{"compound": "ZrB2", "space_group": "P6/mmm", "system": "F trapped at a vacancy of Zr, F next to 1 B", "method": "r2SCAN", "remark": "not checked against measurements", "binding energy of interstitial F to the vacancy (positive if they attract, without zero-point energy) [eV]": 3.06, "binding energy of interstitial F to the vacancy (positive if they attract, with zero-point energy) [eV]": 3.09}